- CrVO4-type indium orthophosphate (space group Cmcm), neutral P vacancy (V_P), phosphorus-rich environment: DFT (r2SCAN) defect formation energy (no ionic relaxation) 16.36 eV, ΔM_tot 1 μ_B
- zircon-type LuVO4 (space group I41/amd), interstitial Lu: r²SCAN with HSE06 band edges (remark: further charges may be stable) unpaired-electron count n_unp at a net charge of +3 0.00, unpaired-electron count n_unp at a net charge of +2 1, unpaired-electron count n_unp at a net charge of +1 2